monoclinic ordered CuAl0.5In0.25Ga0.25O2 in C2/m, monoclinic was studied in SOGGA (remark: doubtful: it includes the strain energy of another functional's geometry), where its formation energy per atom equals -1.62 eV/atom.
hexagonal Mo3C2Si in P63/mmc, hexagonal was studied in DFT (r2SCAN), where its DOS within ~0.4 eV of E_F equals 0.648 states/eV per atom.